DFT results

1. SiCl2OCH(CH2N(CH3)2)(CH3) adsorbed on Ni/Si-terminated NiSi(010) (axes b < a < c): rev-vdW-DF2 (remark: the surface itself rearranges) sum of net atomic Bader charges over the adsorbate -0.70 e, ΔΦ_ads at an area of 1.73 nm² per adsorbate -1.10 eV, top harmonic vibrational frequency of the adsorbed species 3051 cm-1
2. single-atom Cl adsorbate on the mixed Co+Si termination of CoSi(100): r²SCAN+rVV10//rev-vdW-DF2 (remark: the same calculation in rev-vdW-DF2 missed its lab check; the slab's lower magnetic state isn't used) adsorption energy E_ads (negative = bound) -3.55 eV, E_form using HCl gas and H2 gas as references -1.28 eV
3. surface dissociation step AlH2(CH3)* + * → AlH(CH3)* + H* on Al/Ir-terminated IrAl(110): harmonic transition-state theory on r²SCAN+rVV10//rev-vdW-DF2 (remark: the same calculation in rev-vdW-DF2 missed its lab check on barriers; a bond is so stretched that an adsorbate may be little more than its pieces) base-10 logarithm of the forward reaction rate constant in s⁻¹ at 200 °C 12.2, base-10 logarithm of the forward reaction rate constant in s⁻¹ at 300 °C 12.4, base-10 logarithm of the forward reaction rate constant in s⁻¹ at 400 °C 12.6, log₁₀(k_−1/s⁻¹), reverse step, per site with θ = 1 for each reacting adsorbate, T = 300 °C 10.1
4. amorphous gallium zinc oxide with an atomic Ga:Zn ratio of 1:1, O atom (of a hydroxyl; neighbours Ga at 1.85 Å (which has 4 O), Zn at 2.03 Å (4 O), Zn at 2.47 Å (3 O); H at 0.977 Å; 0.98 Å from the defect) at interstitial H (charge -1; as a hydroxyl; nearest metals Ga at 2.5 Å, Ga at 2.5 Å, Zn at 2.5 Å, Zn at 2.6 Å and Zn at 2.8 Å): HSE06 ΔSCF on r²SCAN geometries (remark: a learned potential made the glass; metals trap two of the electrons, and in HSE06 such forms are almost never as stable as charge +1; without the cell's charged background, about 0.2 eV higher per unit of positive charge) O 1s XPS binding energy shift vs. the mean over O atoms in the defect-free film 0.86 eV